Calculated properties

We ran PET-OMat-S (machine-learned potential) on ordered MgS$_{0.4}$Se$_{0.4}$Te$_{0.2}$ (R3m) and found that its frequency of the lowest Γ-point optical mode (negative values denote imaginary frequencies) is 31.84 cm⁻¹.